First-principles data

crystal, space group, case, method, remark, result
amorphous Si2N2O network, -, "one H2 molecule, at the migration bottleneck of one glass model, inside a ring with 6 Si, 2 N and 4 O members, centred 1.97 Å from the nearest atom before gas insertion, tightest contact 2.13 Å from guest H to host O", r2SCAN+rVV10, a learned potential made the glass, "jump length across the barrier 5.7 angstrom; maximum net displacement of a glass atom in the jump over the barrier 0.1 angstrom; saddle-point energy of that single hop relative to its higher-energy endpoint (lower-precision settings) 0.71 eV; hopping barrier for that one jump from its deeper minimum, using coarser settings 1.25 eV"
N vacancy near the pseudomorphic Al0.25Ga0.75N/GaN(0001) interface, -, "in GaN, 4.2 Å from interface 1 (GaN (0001), Ga face, against Al0.25Ga0.75N), 4 Ga neighbours", r2SCAN, one site in one model; shallow levels aren't counted, stable charge state for EF from EV to EC in GaN 1 e
monoclinic HfO2, P2_1/c, "hydrogen-silicon pair (H_i–Si_Hf), charge +1, atom: Hf with 7 O at 2.02 to 2.47 Å, 3.1 Å from the defect", PBEsol ΔSCF on r2SCAN geometries, "such values missed their lab check, which had only other elements; the frozen core may make Hf's shifts 10 to 20% too large", Hf 4f core-level shift relative to the perfect crystal 0.60 eV
4H-SiC, P63mc, "Y on Si's site, 4H polytype, quasi-cubic (k) Si site, charge -1", r2SCAN, -, on-site spring constant k_min of yttrium in the most compliant direction 19.7 eV/Å²; intermediate principal on-site spring constant k_mid of yttrium 22.7 eV/Å²; Y self-force constant along the stiffest principal axis 22.7 eV/Å²
"Mn–Zr pair (neutral atoms, isolated)", -, "lowest-energy state found, zero impact parameter, as a function of c.m. collision energy", scalar-relativistic Hartree-Fock, not checked against measurements, distance of closest approach at 10 eV 1.608 angstrom; distance of closest approach at 30 eV 1.287 angstrom; distance of closest approach at 100 eV 1.011 angstrom; distance of closest approach at 300 eV 0.801 angstrom; distance of closest approach at 1000 eV 0.587 angstrom; distance of closest approach at 3000 eV 0.4062 angstrom
bare Mo(110), -, "reaction MoCl5 → MoCl4* + Cl* at a full inhibitor layer of butanethiol (bound by BuSH → C4H9S* + ½ H2; 5.9 per nm²), 1.54 nm² cell", optB88-vdW//r2SCAN+rVV10, "not checked against measurements; its electronic state is in doubt; the inhibitors move aside, over an unknown barrier", reaction energy from the separated reactants to the adsorbed products -0.98 eV
amorphous SiO2 surface at a coverage of 4.1 OH per nm², -, "C atom (in C2H8N, which has no bond to the surface; bonded to 3 H and N; one of 2 alike) of reacted HNMe2 (turned into C2H8N (with H from the slab, with no bond to the surface)), surface coverage 0.69 nm⁻²", r2SCAN+rVV10, "one small patch, and a learned potential made the glass; the surface is metastable, as it has a lower form; other products may be lower", d_C-H 1.09 angstrom; d_C-N 1.47 angstrom; height z (z = 0 at the top heavy atom of the adsorbate-free surface) -0.2 angstrom
Cu, Fm-3m, "Cl atom adsorption on the (111) surface, 12.4 Å terraces separated by type-A steps on unreconstructed (557), one step-bound Cl for every 7.6 Å of step, each with 2 edge and 1 terrace Cu neighbors", r2SCAN+rVV10 on rescaled PBEsol geometries, not checked against measurements, ΔE vs. lowest-energy terrace site -0.28 eV